Calculated properties

We ran DFT (r2SCAN) on SrLaAu2 in P4/mmm and found that its free-carrier plasma energy without interband screening is 4.83 eV, its smallest principal value of unscreened ħω_p is 4.46 eV, its lowest plasmon energy is 2.80 eV, its width of the transparent region above the plasmon frequency is 0.00 eV, its negative of the ratio of the real to the imaginary part of the permittivity at 633 nm is 0.70 and its solar absorptance of an opaque sample is 38 %.